Calculated properties

HSE06 run on vacant O site with 2 N occupying 2 adjacent O sites, near the amorphous HfO2/amorphous InGaZn4O7 interface, a-HfO2 side of interface 1, d = 0.2 Å (remark: one site in one model; involves a charge at which two N have bonded as N2 or its anion; the defect moves or rebonds away from this site; its depth differs with its charge) finished: net spin moment (charge state +5) = 1 μB, largest Hirshfeld spin of one atom, on N (charge state +5) = 0.41 μB
HSE06+D3(BJ) run on Mo at the Al site near the interface of a-Al2O3 on ML MoS2, at a depth of 5.0 Å in amorphous Al2O3 from interface 1, 4-fold coordinated by O (remark: one site in one model) finished: net spin moment (charge state +1) = 2 μB, length of the Mo atom's shortest bond, to O (charge state +1) = 1.791 Å, intrinsic atomic orbital (IAO) charge of the Mo atom (charge state +1) = 1.64 e, largest Hirshfeld spin of one atom, on Mo (charge state +1) = 1.58 μB
HSE06 run on Si• dangling bond, back-bonded to C, C and O, near the SiO2/3C-SiC(001) interface, 0.7 Å into the 3C-SiC from interface 1 (remark: one site in one model) finished: net spin moment (charge state +1) = 0.00 μB, length of the Si atom's shortest bond, to O (charge state +1) = 1.602 Å, intrinsic atomic orbital (IAO) charge of the Si atom (charge state +1) = 1.41 e
HSE06 run on interstitial H near the interface of SiO2 on Si0.5Ge0.5(001) strained to Si, 0.6 Å into the amorphous SiO2 from interface 1, bonded to 2 Si at charge +1, bonded to 1 Si at charge -1 (remark: one site in one model; its rebonding leaves an atom further out short of a bond) finished: net spin moment (charge state 0) = 1 μB, length of the H atom's shortest bond, to Si (charge state 0) = 1.493 Å, intrinsic atomic orbital (IAO) charge of the H atom (charge state 0) = -0.09 e, largest Hirshfeld spin of one atom, on Ge (charge state 0) = 0.45 μB